Computed values

Compound	Space group	System	Theory	IP [eV]
Sn2KBr5	I4/mcm, tetragonal	(102) facet, outermost layer Sn, subsurface Br, from the bulk band edges	r2SCAN+rVV10	6.08
Y3Gd5O12	I212121, orthorhombic	(011) facet, outermost layer GdO3, subsurface GdY, GdO3 and GdO2, from the bulk band edges	DFT-HSE06	5.53